First-principles data

When a neutral Sn monovacancy in SnCuTi2 (space group P4/mmm) (32-atom cell) is calculated with hybrid DFT (HSE06), the DOS within ~0.4 eV of EF is 0.763 states/eV per atom.
When CdLiRbSe2 (space group I-4m2) is calculated with vdW-DF-C09, the calculated E_gap is 1.48 eV.
We ran DFT (PBEsol) on SnRh2Ti (space group I4/mmm) and found that its bulk modulus is 207 GPa.
When the InCo2Nb2(1 0 0) surface (space group P4/mbm) (7.0 Å film) is calculated with MS0, the E_vac − EF is 3.98 eV.
We ran DFT (r2SCAN) on Zn2Ca3Sr (space group P4mm) and found that its formation enthalpy is -0.15 eV atom⁻¹.
We ran LAK on substitutional Li on the Nb site in niobium monoxide (space group Pm-3m) (16.7% Li) and found that its DOS within ~0.4 eV of EF is 0.370 states/eV per atom.
We ran hybrid DFT (HSE06) on a neutral Rb vacancy in Rb2KOCl (space group Cmcm) (30-atom cell) and found that its calculated maximum bandgap in the neighbourhood of the Fermi energy is 1.898 eV, its calculated gap between the highest occupied and lowest unoccupied levels is 0.271 eV, its cell spin magnetic moment is 1 μB and its largest atomic spin magnetic moment is 0.509 μB.
When substitutional Hf on the Zr site (next to 6 Au and 4 Pt) in Au3PtZr2 (space group P4mm) (1 in 8) is calculated with DFT (PBEsol), the substitution energy is -0.01 eV.
When neutral interstitial S in Pt5S3Se6Te (space group P3m1) (45-atom cell) is calculated with GFN1-xTB (tight binding), the DOS within ~0.4 eV of EF is 0.290 states/eV per atom.
We ran rev-vdW-DF2 on the AgAs2(0 0 1) surface (space group P2_1/c) (15.4 Å film) and found that its ionization potential (IP) is 4.73 eV.
When a neutral Al antisite on the Ti site (next to 10 Al and 2 Ti) in Al7Ti3 (space group P-1) (30-atom cell) is calculated with DFT-LDA, the DOS within ~0.4 eV of EF is 0.474 states/eV per atom.
When Co3Rh3MoTa (space group P-6m2) is calculated with mTASK (remark: doubtful), the DOS within ~0.4 eV of EF is 0.746 states/eV per atom, the spin polarization near the Fermi level is -41.81 % and the largest atomic spin magnetic moment is 1.742 μB.
When the SnNb5(1 0 0) surface (space group Cmmm) (9.2 Å film) is calculated with hybrid DFT (HSE06) (remark: doubtful: it includes the strain energy of another functional's geometry), the surface energy per unit area is 2.20 J m-2.
We ran hybrid DFT (HSE06) on a neutral Se monovacancy (next to 2 Hg and 2 Zn) in ZnHgSeTe (space group P1) (32-atom cell, from the pure elements) (remark: doubtful: it includes the strain energy of another functional's geometry) and found that its defect formation enthalpy ΔHf is 2.29 eV.
We ran DFT (r2SCAN) on CsCNSe (space group Pnma) and found that its mean atomic volume is 28.3 Å³/atom.
When the (100) surface of LaPd4Sn2 (space group P42/mnm) (4.0 Å film) is calculated with WC, the E_vac − EF is 4.22 eV.
When substitutional Hf on the vanadium site (site 1 of 2) in V2NbTa3C6 (space group P4mm) (1 in 8) is calculated with DFT (r2SCAN), the DOS within ~0.4 eV of EF is 0.383 states/eV per atom.
When substitutional Cl on the N site (site 5 of 7) in NbZr3Hf3N7 (space group Cm) (1 in 21) is calculated with DFT (r2SCAN) (remark: doubtful: two programs disagree under PBEsol), the substitution energy is 4.81 eV.
When Zr2HfBa2O8 (space group C2/m) is calculated with DFT (PBEsol), the bulk modulus is 111 GPa.
We ran HSE12s on the Cu5Mo(1 1 0) surface (space group P4/mmm) (9.0 Å film) and found that its calculated E_gap is 0.00 eV.
We ran Stillinger-Weber (force field) on Zn3CdSe2Te2 (space group R3m) and found that its bulk modulus is 61 GPa.
We ran HISS on Fe2RuZr3 (space group P4/mmm) and found that its DOS within ~0.4 eV of EF is 0.336 states/eV per atom, its spin polarization near the Fermi level is 2.35 % and its largest atomic spin magnetic moment is 1.724 μB.
When In2Ir (space group Fm-3m) is calculated with DFT (PBEsol), the formation enthalpy is -0.14 eV atom⁻¹.
We ran hybrid DFT (HSE06) on the Sn2BaCs2S4(0 1 0) surface (space group C2/m) (6.2 Å film) and found that its average nearest-neighbor distance ⟨dNN⟩ is 2.714 angstrom, its film thickness measured between the outermost atomic centers is 4.047 angstrom and its shortest interatomic distance d_min is 2.332 angstrom.